We ran r2SCAN meta-GGA on a pair made of Zr-site Hf and O-site N in m-zirconium dioxide (charge -1, on the O site with 4 Zr at 2.15 to 2.27 Å) (remark: such values missed their lab check, which had only other elements) and found that its Zr 3d core-electron binding energy shift ΔCEBE referenced to defect-free bulk (initial-state model, mean of 2 atoms at a distance of 2.6 Å from the defect centre) is -0.50 eV, its initial-state shift in Zr 3d core-electron binding energy (ΔCEBE) from its perfect-crystal value, for a single atom 3.0 Å from the defect center is -0.51 eV and its initial-state shift in Zr 3d core-electron binding energy (ΔCEBE) from its perfect-crystal value, for a single atom 4.7 Å from the defect center is -0.24 eV.